Relaxed structures from a DFT study of interstitial H near the interface of amorphous La2O3 on amorphous HfO2

They can include metastable forms and reference structures, such as a clean host or a free molecule. Learned potentials proposed many of the starting structures, and made any amorphous part.

A periodic cell (HHf40La36O134, charge -1), relaxed in r2SCAN:
211
Lattice="11 0 0 0 11 0 0 0 24.8596" pbc="T T T"
La 1.841 9.306 0.012
O 4.446 6.177 0.32
Hf 9.597 7.131 0.28
O 8.197 2.243 0.36
La 1.122 4.837 0.445
O 0.494 7.465 0.834
La 7.6 10.587 0.947
O 0.586 10.931 0.862
La 4.415 1.98 1.1
O 8.835 8.559 1.415
O 0.22 3.034 1.534
La 7.386 4.368 1.471
O 9.389 5.565 1.54
O 5.892 8.595 1.573
O 2.798 8.753 1.956
O 6.001 0.589 2.329
O 4.642 3.672 2.615
O 1.636 5.589 2.804
La 4.076 6.016 2.845
La 0.68 0.863 2.957
O 3.165 0.913 3.008
O 6.434 5.892 3.098
La 4.496 9.837 3.152
La 0.962 7.837 3.276
O 9.357 0.28 3.412
La 7.872 7.669 3.355
O 8.049 3.514 3.551
La 10.479 4.34 3.61
La 7.449 1.282 4.121
O 9.976 6.966 4.169
O 0.929 9.982 4.424
O 1.016 2.662 4.508
O 6.944 9.448 4.523
La 3.524 2.695 4.578
O 3.888 7.945 4.623
O 4.12 4.989 5.064
La 6.529 4.629 5.151
H 4.731 10.681 5.505
O 5.787 2.466 5.643
La 9.738 10.113 5.696
O 7.394 6.673 5.841
O 9.979 4.267 5.884
La 5.778 8.389 6.235
La 2.409 10.361 6.187
O 8.488 0.926 6.267
O 0.836 7.651 6.429
La 2.834 6.394 6.596
La 9.713 6.455 6.583
O 2.79 1.734 6.686
La 0.462 2.606 6.852
O 0.387 10.839 7.174
O 3.482 8.699 7.549
La 6.579 1.093 7.583
O 1.751 4.484 7.588
O 9.232 8.733 7.567
O 4.49 5.536 8.026
O 6.191 9.731 8.018
La 3.897 3.287 8.245
La 0.501 8.703 8.567
O 6.421 3.078 8.81
O 9.802 6.025 8.928
O 0.665 2.341 9.262
O 4.445 0.999 9.49
La 7.947 9.011 9.541
La 4.327 9.651 9.484
O 7.634 0.462 9.605
La 7.758 4.994 9.735
La 0.645 4.857 9.917
O 1.876 7.027 9.872
O 6.487 7.162 9.889
O 2.074 10.161 9.882
La 9.799 1.033 10.19
La 4.263 6.226 10.213
O 10.197 9.524 10.346
O 3.02 3.87 10.406
O 9.37 3.458 10.53
La 2.206 1.313 10.662
La 6.186 1.916 11.088
O 5.899 4.297 11.251
O 3.95 8.454 11.599
La 1.395 8.751 11.735
O 8.368 1.268 12.11
O 8.181 5.562 12.121
O 0.154 1.37 12.196
O 3.903 1.587 12.31
O 10.864 7.102 12.343
O 7.652 9.58 12.268
O 1.012 4.68 12.449
O 4.349 5.806 12.599
La 9.55 3.359 12.843
La 3.13 3.779 12.915
Hf 6.412 5.128 13.014
La 8.701 7.689 12.975
O 2.063 10.702 13.169
O 7.155 3.236 13.399
Hf 4.242 7.659 13.414
Hf 8.029 0.02 13.553
O 6.022 0.721 13.611
O 6.285 7.204 13.681
O 2.223 7.531 13.669
Hf 0.759 6.168 13.848
Hf 3.905 0.34 13.96
Hf 0.42 0.606 14.072
O 9.861 9.902 14.085
O 9.61 1.548 14.522
O 4.442 9.424 14.454
O 1.371 2.291 14.633
O 5.243 4.336 14.586
O 10.605 4.565 14.742
O 2.39 5.041 14.937
O 7.835 5.768 14.913
O 4.151 1.988 15.025
Hf 6.254 2.388 14.974
O 10.256 7.243 14.983
O 7.645 8.982 15.45
O 4.5 7.054 15.527
O 7.513 0.771 15.653
Hf 6.611 7.147 15.788
O 2.728 10.858 15.892
Hf 1.126 3.708 15.994
Hf 9.706 8.947 16.005
O 8.086 3.316 16.077
O 10.985 0.029 16.159
Hf 4.132 4.902 16.179
Hf 9.37 5.41 16.162
Hf 3.971 9.114 16.438
O 5.142 0.055 16.481
Hf 9.288 1.46 16.61
O 5.445 2.971 16.896
O 2.915 3.431 16.898
O 0.384 5.698 16.889
O 8.645 7.182 17.032
Hf 6.847 10.287 17.058
Hf 3.748 1.52 17.168
O 10.666 2.922 17.173
O 2.238 8.381 17.183
O 5.921 5.565 17.27
O 5.777 8.475 17.266
O 8.849 10.469 17.416
Hf 1.431 10.345 17.51
O 3.327 6.063 17.664
O 10.835 8.921 17.688
Hf 7.102 3.646 17.863
O 1.815 1.378 18.025
O 8.739 4.889 18.07
O 7.919 1.81 18.202
Hf 1.402 6.648 18.294
O 3.484 10.342 18.253
O 1.396 4.532 19.002
Hf 4.818 6.267 18.997
O 6.23 10.377 18.994
O 4.564 1.716 19.146
O 10.125 1.047 19.209
Hf 0.549 2.645 19.174
Hf 8.852 6.545 19.181
O 8.426 8.531 19.184
Hf 9.838 10.01 19.302
O 0.925 10.265 19.52
O 10.817 6.999 19.633
O 6.823 6.527 19.701
O 6.991 3.413 19.86
O 4.398 4.575 19.86
Hf 4.444 10.825 19.949
O 2.681 6.676 20.095
O 4.752 7.988 20.068
Hf 6.657 8.671 20.15
Hf 8.417 1.863 20.347
O 9.907 3.334 20.295
O 1.69 2.629 20.842
Hf 5.209 2.862 20.804
Hf 2.388 4.707 20.829
O 8.425 10.752 20.76
O 10.307 9.157 21.225
O 3.126 9.692 21.156
O 9.034 5.91 21.263
Hf 1.191 9.986 21.447
O 5.706 9.988 21.414
O 0.601 5.255 21.479
O 6.67 1.69 21.642
O 4.091 1.095 21.659
Hf 3.573 7.688 21.838
O 7.54 7.995 21.798
Hf 10.775 7.071 21.918
O 3.667 3.526 22.064
O 6.049 4.289 22.247
Hf 10.08 4.08 22.251
O 9.066 2.219 22.396
Hf 7.295 5.976 22.435
O 1.498 8.168 22.405
Hf 8.524 9.625 22.537
O 2.938 5.89 22.59
O 1.046 0.464 22.685
O 5.324 6.738 22.666
Hf 2.413 2.067 22.859
Hf 4.952 10.75 23.127
O 0.621 3.174 23.342
O 8.338 4.426 23.347
O 9.69 8.164 23.357
Hf 7.22 2.598 23.463
Hf 4.447 4.817 23.608
O 10.557 5.808 23.626
O 4.066 8.864 23.653
O 6.67 9.478 23.835
O 9.015 10.813 23.963
O 3.306 0.618 24.115
O 6.015 1.009 24.221
O 7.382 6.673 24.387
O 3.031 3.482 24.473
La 10.4 1.546 24.572
Hf 5.661 7.799 24.634
O 5.818 3.652 24.672

A periodic cell (HHf40La36O134, charge +1), relaxed in r2SCAN:
211
Lattice="11 0 0 0 11 0 0 0 24.8596" pbc="T T T"
La 1.997 9.159 0.092
La 1.2 4.699 0.308
O 4.438 6.157 0.304
Hf 9.666 7.098 0.325
O 8.285 2.172 0.376
O 0.603 7.339 0.812
La 7.636 10.536 0.926
O 0.715 10.803 0.882
La 4.387 1.929 1.079
O 0.338 2.998 1.541
La 7.601 4.356 1.462
O 8.906 8.491 1.48
O 5.926 8.566 1.591
O 9.558 5.597 1.708
O 2.903 8.518 2.077
O 6.019 0.577 2.275
O 3.794 3.76 2.399
La 4.04 5.993 2.821
La 0.753 0.766 2.965
O 3.245 0.806 3.11
O 6.383 5.716 3.062
La 0.721 7.897 3.237
La 4.574 9.786 3.22
O 9.454 0.153 3.371
La 7.683 7.699 3.423
O 8.175 3.49 3.562
La 10.624 4.225 3.686
O 1.562 5.814 3.709
La 7.568 1.253 4.004
O 1.008 9.926 4.4
La 3.484 2.746 4.509
O 9.717 7.777 4.476
O 1.03 2.521 4.618
O 6.6 9.397 4.562
O 4.277 4.937 5.022
O 3.836 8.2 5.048
O 5.761 2.263 5.287
La 6.591 4.516 5.292
La 9.829 10.038 5.679
O 10.072 4.335 5.918
O 7.319 6.649 5.864
O 8.501 0.928 6.196
La 2.535 10.069 6.154
La 2.613 6.293 6.308
O 0.737 7.709 6.497
La 9.624 6.559 6.615
La 5.692 8.232 6.588
O 3.017 1.696 6.824
La 0.436 2.578 6.927
H 3.734 1.109 7.139
O 4.924 10.54 7.112
O 0.528 10.796 7.15
La 6.6 1.225 7.422
O 1.832 4.374 7.504
O 9.086 8.801 7.675
O 4.379 5.857 7.887
O 3.077 8.588 7.939
O 6.518 3.52 7.955
La 3.989 3.575 8.38
La 0.585 8.801 8.596
O 9.679 6.009 8.931
O 5.895 8.207 9.084
O 0.483 2.377 9.318
La 4.314 10.019 9.385
O 7.418 0.269 9.54
O 4.468 1.418 9.544
La 7.737 4.835 9.561
La 8.021 8.954 9.742
La 0.534 4.931 10.015
La 3.934 6.712 9.96
O 1.65 7.08 10.042
O 2.035 10.342 10.018
La 9.706 1 10.227
O 2.863 4.093 10.383
O 10.209 9.617 10.433
O 9.161 3.421 10.581
La 2.114 1.458 10.738
O 5.881 4.117 11.083
La 6.139 1.799 11.318
O 3.891 8.621 11.572
O 7.789 6.028 11.682
La 1.288 8.879 11.813
O 8.359 1.2 12.161
O 0.094 1.354 12.228
O 4.409 5.926 12.319
O 7.635 9.567 12.332
O 3.866 1.665 12.364
O 0.917 4.638 12.438
O 10.787 7.079 12.36
La 3.15 3.941 12.799
Hf 6.348 5.187 12.794
La 9.612 3.248 12.925
La 8.673 7.691 13.098
O 2.047 10.749 13.22
O 7.178 3.343 13.325
Hf 4.229 7.723 13.331
O 6.032 0.789 13.613
O 2.222 7.498 13.592
O 6.225 7.213 13.67
Hf 8.045 10.982 13.655
Hf 0.732 6.175 13.841
Hf 3.882 0.39 14.008
O 9.886 9.884 14.119
Hf 0.429 0.591 14.162
O 4.42 9.456 14.42
O 5.212 4.411 14.466
O 9.586 1.512 14.567
O 1.333 2.301 14.638
O 10.591 4.571 14.74
O 7.906 5.85 14.805
O 2.383 5.043 14.888
Hf 6.287 2.49 14.954
O 10.317 7.251 15.027
O 4.19 2.025 15.066
O 7.652 8.988 15.423
O 4.453 7.076 15.479
O 7.488 0.799 15.68
Hf 6.563 7.134 15.742
O 2.711 10.885 15.899
Hf 1.127 3.726 15.997
O 8.064 3.358 16.059
Hf 4.128 4.906 16.123
Hf 9.72 8.931 16.067
O 10.986 0.02 16.206
Hf 9.37 5.435 16.152
Hf 3.955 9.103 16.408
O 5.116 0.034 16.476
Hf 9.287 1.443 16.694
O 5.454 3.042 16.867
O 2.916 3.443 16.88
O 0.387 5.678 16.898
O 8.668 7.196 17.037
Hf 6.828 10.273 17.038
Hf 3.771 1.541 17.172
O 10.679 2.913 17.169
O 5.938 5.59 17.194
O 2.23 8.377 17.176
O 5.763 8.461 17.216
O 8.828 10.432 17.431
O 3.341 6.05 17.636
Hf 1.453 10.344 17.556
O 10.854 8.921 17.741
Hf 7.106 3.673 17.875
O 1.856 1.379 18.042
O 8.761 4.884 18.059
O 7.885 1.821 18.204
Hf 1.425 6.622 18.296
O 3.494 10.307 18.266
O 1.426 4.506 18.998
Hf 4.838 6.259 18.964
O 6.256 10.323 18.987
O 10.112 1.046 19.085
O 4.624 1.691 19.136
Hf 0.581 2.628 19.166
Hf 8.889 6.518 19.199
O 8.481 8.502 19.227
Hf 9.858 10.005 19.327
O 6.85 6.51 19.634
O 0.937 10.306 19.571
O 10.86 6.952 19.66
O 4.464 4.559 19.828
O 7.043 3.429 19.877
Hf 4.477 10.79 19.944
O 2.717 6.644 20.09
O 4.786 7.946 20.084
Hf 6.69 8.624 20.151
Hf 8.441 1.852 20.347
O 9.946 3.284 20.312
O 1.726 2.603 20.84
Hf 5.266 2.84 20.789
Hf 2.437 4.676 20.816
O 8.494 10.752 20.786
O 10.348 9.107 21.248
O 3.167 9.65 21.171
O 9.067 5.848 21.284
O 5.757 9.956 21.409
O 0.651 5.198 21.502
Hf 1.233 9.938 21.481
O 6.715 1.673 21.638
O 4.133 1.058 21.655
Hf 3.619 7.64 21.846
O 7.571 7.938 21.804
Hf 10.829 7.015 21.931
O 3.735 3.504 22.022
Hf 10.114 4.028 22.271
O 6.125 4.232 22.308
O 9.097 2.181 22.417
O 1.546 8.112 22.435
Hf 7.364 5.934 22.5
Hf 8.578 9.56 22.534
O 2.996 5.84 22.594
O 1.091 0.439 22.689
O 5.392 6.68 22.696
Hf 2.489 2.011 22.81
Hf 5.01 10.704 23.124
O 0.651 3.123 23.368
O 8.401 4.384 23.428
O 9.711 8.072 23.37
Hf 7.266 2.557 23.491
Hf 4.516 4.766 23.614
O 10.609 5.728 23.653
O 4.13 8.813 23.655
O 6.715 9.425 23.845
O 9.09 10.724 23.974
O 3.37 0.567 24.121
O 6.071 0.974 24.206
O 3.082 3.386 24.376
O 7.443 6.617 24.46
La 10.488 1.425 24.571
Hf 5.704 7.742 24.653
O 5.866 3.625 24.773

A periodic cell (HHf40La36O134, charge +1), relaxed in r2SCAN:
211
Lattice="11 0 0 0 11 0 0 0 24.8596" pbc="T T T"
La 2.015 9.164 0.07
La 1.197 4.692 0.32
O 4.447 6.167 0.28
Hf 9.688 7.101 0.303
O 8.295 2.167 0.363
O 0.626 7.343 0.782
La 7.654 10.546 0.93
O 0.725 10.801 0.852
La 4.373 1.954 1.124
La 7.655 4.359 1.408
O 0.339 2.984 1.531
O 8.928 8.483 1.469
O 5.931 8.569 1.578
O 9.626 5.586 1.677
O 2.898 8.547 2.069
O 6.019 0.586 2.267
O 3.74 3.766 2.415
La 4.069 6.002 2.768
La 0.766 0.736 2.946
O 6.433 5.718 2.989
O 3.239 0.82 3.185
La 0.713 7.875 3.198
La 4.579 9.806 3.212
O 9.413 0.129 3.313
La 7.691 7.718 3.405
O 8.206 3.488 3.523
La 10.63 4.216 3.683
O 1.581 5.804 3.686
La 7.562 1.259 3.993
O 0.97 9.886 4.391
O 9.726 7.754 4.467
O 6.63 9.429 4.549
O 0.945 2.453 4.575
La 3.406 2.837 4.614
O 4.364 5.023 4.932
O 3.856 8.218 5.026
La 6.625 4.533 5.189
O 5.773 2.315 5.299
La 9.813 10.031 5.639
O 7.318 6.661 5.827
O 10.079 4.339 5.938
La 2.535 10.082 6.108
O 8.57 0.981 6.173
La 2.643 6.268 6.217
O 0.726 7.62 6.538
La 9.601 6.56 6.624
La 5.711 8.244 6.574
O 3.171 1.463 6.774
La 0.386 2.522 6.878
O 2.168 4.039 6.86
H 3.949 0.904 7.001
O 5.063 10.501 7.144
O 0.514 10.802 7.11
La 6.669 1.229 7.417
O 9.067 8.819 7.642
O 4.284 5.806 7.891
O 3.062 8.645 7.917
O 6.497 3.476 8.06
La 3.991 3.504 8.31
La 0.589 8.819 8.567
O 9.641 6.047 8.972
O 5.901 8.156 9.089
O 0.52 2.463 9.272
La 4.303 9.989 9.379
O 7.472 0.297 9.537
O 4.439 1.387 9.595
La 7.714 4.832 9.591
La 8.022 8.964 9.718
La 3.906 6.653 9.962
O 1.621 7.109 10.043
O 2.014 10.36 10.028
La 9.73 1.023 10.238
La 0.431 5.041 10.214
O 2.832 4.205 10.312
O 10.205 9.615 10.428
O 9.188 3.446 10.617
La 2.123 1.485 10.701
O 5.869 4.109 11.13
La 6.131 1.792 11.314
O 3.873 8.61 11.567
O 7.819 5.986 11.719
La 1.281 8.881 11.805
O 8.36 1.191 12.162
O 0.098 1.36 12.227
O 4.417 5.926 12.334
O 10.799 6.988 12.326
O 7.634 9.552 12.325
O 3.847 1.679 12.371
O 0.939 4.599 12.492
La 3.175 3.948 12.786
Hf 6.357 5.181 12.828
La 9.587 3.236 12.966
La 8.686 7.679 13.084
O 2.044 10.732 13.225
O 7.176 3.323 13.346
Hf 4.23 7.727 13.326
O 6.023 0.775 13.607
O 2.22 7.5 13.596
Hf 8.039 10.966 13.649
O 6.234 7.218 13.669
Hf 0.745 6.169 13.873
Hf 3.871 0.387 14.004
O 9.892 9.874 14.099
Hf 0.427 0.58 14.154
O 4.424 9.457 14.417
O 5.21 4.399 14.472
O 9.584 1.493 14.573
O 1.333 2.28 14.656
O 10.595 4.561 14.753
O 7.907 5.837 14.801
O 2.39 5.034 14.89
Hf 6.281 2.467 14.962
O 10.323 7.255 15.008
O 4.189 2.015 15.07
O 7.661 8.988 15.416
O 4.461 7.074 15.476
O 7.487 0.794 15.678
Hf 6.573 7.135 15.739
O 2.718 10.877 15.898
Hf 1.135 3.711 16.003
O 8.075 3.354 16.065
Hf 4.133 4.902 16.127
Hf 9.727 8.934 16.059
Hf 9.367 5.419 16.157
O 10.987 10.995 16.196
Hf 3.962 9.1 16.405
O 5.121 0.03 16.48
Hf 9.289 1.439 16.699
O 5.458 3.033 16.87
O 2.925 3.439 16.884
O 0.389 5.681 16.889
O 8.672 7.188 17.026
Hf 6.832 10.269 17.041
Hf 3.772 1.532 17.173
O 10.678 2.91 17.169
O 5.944 5.585 17.193
O 2.236 8.373 17.171
O 5.772 8.458 17.212
O 8.833 10.427 17.425
O 3.345 6.049 17.633
Hf 1.456 10.336 17.551
O 10.858 8.91 17.738
Hf 7.107 3.668 17.876
O 1.854 1.375 18.029
O 8.764 4.878 18.064
O 7.878 1.811 18.201
Hf 1.428 6.62 18.291
O 3.497 10.305 18.264
O 1.429 4.501 18.989
Hf 4.842 6.255 18.961
O 6.262 10.319 18.988
O 10.11 1.042 19.069
O 4.624 1.685 19.137
Hf 0.586 2.624 19.166
Hf 8.892 6.516 19.197
O 8.481 8.499 19.217
Hf 9.861 10.001 19.32
O 6.854 6.505 19.638
O 0.938 10.31 19.563
O 10.864 6.947 19.655
O 4.471 4.552 19.822
O 7.048 3.423 19.878
Hf 4.481 10.782 19.944
O 2.724 6.639 20.081
O 4.79 7.947 20.072
Hf 6.695 8.62 20.152
Hf 8.444 1.846 20.345
O 9.953 3.275 20.308
O 1.735 2.598 20.834
Hf 5.268 2.833 20.786
Hf 2.444 4.671 20.81
O 8.5 10.748 20.781
O 10.355 9.103 21.235
O 3.167 9.644 21.156
O 9.073 5.84 21.276
O 5.758 9.949 21.41
O 0.658 5.191 21.491
Hf 1.237 9.936 21.472
O 6.714 1.661 21.634
O 4.136 1.052 21.656
Hf 3.629 7.639 21.838
O 7.586 7.934 21.799
Hf 10.84 7.011 21.919
O 3.74 3.499 22.019
Hf 10.121 4.024 22.266
O 6.132 4.222 22.306
O 9.096 2.179 22.408
O 1.555 8.108 22.422
Hf 7.371 5.927 22.489
Hf 8.586 9.56 22.53
O 3.007 5.838 22.58
O 1.103 0.435 22.682
O 5.405 6.678 22.681
Hf 2.498 2.008 22.814
Hf 5.021 10.714 23.127
O 0.658 3.121 23.361
O 8.407 4.38 23.43
O 9.73 8.078 23.357
Hf 7.265 2.55 23.484
Hf 4.521 4.761 23.609
O 10.614 5.727 23.637
O 4.146 8.816 23.642
O 6.733 9.429 23.837
O 9.099 10.722 23.97
O 3.381 0.572 24.129
O 6.08 0.978 24.211
O 3.088 3.39 24.377
O 7.462 6.618 24.447
La 10.497 1.422 24.562
Hf 5.725 7.749 24.636
O 5.87 3.628 24.777

A periodic cell (HHf40La36O134, charge +1), relaxed in r2SCAN:
211
Lattice="11 0 0 0 11 0 0 0 24.8596" pbc="T T T"
La 1.946 9.124 0.09
O 4.432 6.181 0.28
O 8.28 2.174 0.367
La 1.258 4.662 0.381
Hf 9.651 7.092 0.351
O 0.574 7.309 0.91
La 7.604 10.585 0.927
O 0.702 10.795 0.882
La 4.336 1.978 1.098
O 8.858 8.521 1.437
O 0.284 3.011 1.541
La 7.522 4.339 1.474
O 5.868 8.576 1.588
O 9.408 5.657 1.788
O 2.865 8.533 2.079
O 5.96 0.633 2.275
O 3.542 3.905 2.273
La 4.029 6.127 2.806
La 0.647 0.755 2.966
O 6.322 5.743 3.022
O 3.151 0.907 3.206
La 4.51 9.831 3.199
La 0.738 7.914 3.341
O 9.366 0.119 3.374
La 7.673 7.72 3.383
O 7.983 3.413 3.576
La 10.428 4.27 3.7
O 1.491 5.802 3.829
La 7.495 1.145 4.091
La 3.088 2.998 4.413
O 9.695 7.833 4.486
O 6.63 9.52 4.472
O 1.024 10.001 4.495
O 0.725 2.551 4.576
O 3.962 8.14 4.886
O 4.206 4.964 5.011
O 5.452 2.117 5.316
La 6.499 4.562 5.303
H 5.103 1.312 5.748
La 9.841 10.052 5.717
O 7.25 6.686 5.781
O 9.82 4.364 5.887
La 2.602 10.67 6.188
O 8.505 0.962 6.262
La 2.604 6.488 6.319
La 5.703 8.41 6.474
O 0.625 7.672 6.562
O 2.652 2.016 6.685
La 9.557 6.564 6.661
La 0.276 2.686 6.973
O 5.143 10.732 7.003
O 0.508 10.961 7.204
O 6.328 3.71 7.633
O 1.552 4.587 7.62
La 6.802 1.353 7.743
O 9.055 8.812 7.661
O 3.103 8.898 7.699
O 4.226 5.862 7.879
La 3.83 3.519 8.146
La 0.704 8.937 8.52
O 9.532 5.838 8.954
O 5.879 8.098 9.032
La 4.437 10.085 9.323
La 7.542 4.711 9.424
O 4.517 1.488 9.475
O 0.244 2.53 9.503
O 7.124 10.872 9.625
O 8.032 2.549 9.717
La 8.024 8.769 9.732
La 0.658 5.087 9.902
O 1.787 7.189 9.942
La 4.069 6.66 9.972
O 2.13 10.427 9.999
La 9.673 0.859 10.248
O 2.875 4.07 10.318
O 10.261 9.556 10.379
La 2.105 1.547 10.687
O 5.879 4.127 11.124
La 6.201 1.776 11.287
O 3.99 8.625 11.547
O 8.015 5.783 11.75
La 1.4 8.882 11.762
O 8.431 1.165 12.182
O 0.128 1.318 12.245
O 3.85 1.647 12.342
O 4.481 5.919 12.33
O 10.898 7.088 12.317
O 0.956 4.616 12.418
O 7.718 9.502 12.367
La 3.225 3.947 12.749
Hf 6.447 5.137 12.817
La 9.74 3.18 12.998
La 8.771 7.622 13.078
O 2.08 10.694 13.249
O 7.284 3.297 13.339
Hf 4.314 7.723 13.307
O 2.307 7.47 13.548
O 6.071 0.763 13.611
O 6.317 7.183 13.634
Hf 8.081 10.929 13.665
Hf 0.808 6.163 13.812
Hf 3.919 0.385 13.981
O 9.93 9.883 14.143
Hf 0.484 0.542 14.186
O 4.471 9.451 14.418
O 5.284 4.37 14.462
O 9.654 1.532 14.591
O 1.361 2.282 14.631
O 10.63 4.548 14.721
O 7.959 5.829 14.833
O 2.438 5.02 14.864
Hf 6.339 2.454 14.953
O 10.377 7.236 14.998
O 4.236 2.003 15.057
O 4.525 7.056 15.449
O 7.7 8.971 15.427
O 7.546 0.774 15.682
Hf 6.62 7.125 15.729
O 2.755 10.882 15.9
Hf 1.185 3.71 15.986
O 8.116 3.337 16.077
Hf 4.183 4.895 16.106
Hf 9.767 8.904 16.072
O 0.031 0.009 16.222
Hf 9.427 5.408 16.168
Hf 4 9.103 16.399
O 5.165 0.024 16.489
Hf 9.326 1.439 16.725
O 5.497 3.024 16.859
O 2.968 3.437 16.87
O 0.444 5.667 16.87
O 8.741 7.182 17.04
Hf 6.871 10.255 17.051
Hf 3.811 1.529 17.165
O 10.717 2.926 17.16
O 5.982 5.579 17.194
O 2.274 8.373 17.161
O 5.804 8.447 17.21
O 8.871 10.411 17.434
O 3.38 6.044 17.613
Hf 1.495 10.336 17.564
O 10.902 8.902 17.75
Hf 7.136 3.67 17.875
O 1.892 1.381 18.035
O 8.796 4.878 18.071
O 7.898 1.807 18.212
Hf 1.459 6.623 18.285
O 3.53 10.302 18.266
O 10.132 1.051 19.044
O 1.45 4.505 18.99
Hf 4.867 6.258 18.953
O 6.292 10.312 18.997
O 4.655 1.685 19.136
Hf 0.608 2.628 19.16
Hf 8.924 6.516 19.208
O 8.503 8.499 19.231
Hf 9.881 10.005 19.323
O 0.953 10.322 19.574
O 6.876 6.507 19.653
O 10.891 6.937 19.652
O 4.488 4.559 19.818
O 7.068 3.433 19.879
Hf 4.507 10.785 19.947
O 2.743 6.646 20.069
O 4.808 7.951 20.068
Hf 6.714 8.617 20.166
O 9.977 3.273 20.323
Hf 8.463 1.856 20.352
O 1.746 2.602 20.834
Hf 5.283 2.841 20.782
Hf 2.455 4.681 20.807
O 8.54 10.762 20.794
O 10.37 9.092 21.247
O 3.18 9.649 21.155
O 9.094 5.855 21.295
O 5.768 9.949 21.42
O 0.672 5.197 21.512
Hf 1.25 9.935 21.479
O 6.732 1.674 21.634
O 4.146 1.055 21.656
Hf 3.642 7.65 21.836
O 7.605 7.945 21.821
O 3.749 3.506 22.008
Hf 10.85 7.011 21.957
Hf 10.135 4.034 22.288
O 6.133 4.235 22.31
O 9.107 2.189 22.425
O 1.568 8.111 22.436
Hf 7.375 5.935 22.492
Hf 8.612 9.562 22.546
O 3.015 5.848 22.569
O 1.099 0.433 22.687
O 5.404 6.695 22.676
Hf 2.497 2.014 22.8
Hf 5.009 10.713 23.134
O 0.666 3.12 23.375
O 8.406 4.39 23.428
O 9.764 8.103 23.405
Hf 7.269 2.563 23.487
Hf 4.518 4.781 23.599
O 10.626 5.735 23.679
O 4.119 8.822 23.654
O 6.712 9.443 23.848
O 9.076 10.745 23.983
O 3.371 0.588 24.137
O 6.059 0.994 24.21
O 3.087 3.388 24.347
O 7.442 6.626 24.443
La 10.486 1.433 24.559
Hf 5.709 7.759 24.64
O 5.84 3.626 24.774
